Calculated properties

Task: estimate the DFT (LDA) result for V₃Se₄Te₂ [P3m1, trigonal] (spins ferromagnetic).
Answer: net magnetization 0.20 μB/atom